Nb2Cr [I4/mcm] by HSE (remark: without LO-TO splitting) → top zone-centre optical mode 215 1/cm
CaGe2O5 [P-1], -2% biaxial strain in the (100) plane by GGA-PBEsol (remark: without LO-TO splitting) → top zone-centre optical mode 876 1/cm
AlGa2NAs2 [#119], at 2.5 GPa by PET-OMat-S (machine-learned potential) (remark: without LO-TO splitting) → top zone-centre optical mode 460 1/cm
ordered In0.375Ga0.625N [#156] by r²SCAN (remark: without LO-TO splitting) → top zone-centre optical mode 725 1/cm